Q: What does GGA-PBEsol give for the band of the Si-O stretch of OH bonded to Si (mixed with the motion of the slab's own bonds; Si-O stretch of O bonded to Hf and Si; one mode per cell) at the reacting site before the step O-H* + (O)2HfCl2* → (O)3HfCl* + HCl (earlier: HfCl4 binds at O-H and loses Cl as HCl, then the grafted group loses Cl as HCl to another O-H) on amorphous SiO2 surface with 4.1 OH groups per nm² (supercell cross-section 1.5 nm²) (remark: not checked against measurements; one small patch, and a learned potential made the glass; rough, from few k-points)?
A: The integrated IR absorption intensity per cell, summed over both in-plane polarisations is 600 km/mol.

Task: estimate the r2SCAN+rVV10 result for the band of the wag of SiH2 bonded to Cl and Si (one mode per cell) at the reacting site after the step SiH3Cl(g) → SiH2Cl* + H* (at the two atoms of one dimer (bare Si and bare Si)) on bare silicon (001) surface with a 2×1 reconstruction (supercell cross-section 2.4 nm²) (remark: not checked against measurements; this method's intensities are noisy on Si and Ge, and weak ones by twofold or more; the product may have lower forms).
Answer: surface-normal component of the infrared intensity per cell 52 km/mol

Q: What does GGA-PBEsol give for the band of the bend of GeH bonded to three Ge (2 modes per cell) at the reacting site after the step Ge-H* + HfCl4 → Ge-HfCl3* + HCl on H-terminated Ge(100)-(2×1) (one H per dimer atom) (supercell cross-section 1.3 nm²) (remark: not checked against measurements; the product may have lower forms)?
A: The surface-normal component of the infrared intensity per cell is 1.0 km/mol.

Q: What does rev-vdW-DF2 give for the band of the O-H stretch of OH bonded to two Al (the lower in wavenumber of 2 such; one mode per cell) at the reacting site before the step O-H* + O-HfCl3* → (O)2HfCl2* + HCl (earlier: HfCl4 binds at O-H and loses Cl as HCl) on α-Al2O3(0001) (hydroxylated, bridging OH: 15.3 nm⁻²) (supercell cross-section 1.4 nm²) (remark: not checked against measurements)?
A: The surface-normal component of the infrared intensity per cell is 9.1 km/mol.

Task: estimate the GGA-PBEsol result for the band of the N-H stretch of weakly hydrogen-bonded NH bonded to two Si (2 modes per cell) at the reacting site before the step N-H* + MoF6 → N-MoF5* + HF on β-Si3N4(0001) covered with NH2 (6.0 nm⁻²) and NH (6.0 nm⁻²) (supercell cross-section 1.5 nm²) (remark: not checked against measurements).
Answer: surface-normal component of the infrared intensity per cell 37 km/mol

Task: estimate the GGA-PBEsol result for the band of the Hf-O stretch of OH bonded to Hf (mixed with the torsion of OH bonded to Hf; 2 modes per cell) at the reacting site before the step O-H* + HfI4 → O-HfI3* + HI on hydroxylated (-111) surface of monoclinic HfO2 with 2.3 terminal OH/nm² and 2.3 bridging OH/nm² (supercell cross-section 1.3 nm²) (remark: not checked against measurements; less sure, as it couples to atoms that were held; rough, from few k-points).
Answer: integrated IR absorption intensity per cell, summed over both in-plane polarisations 90 km/mol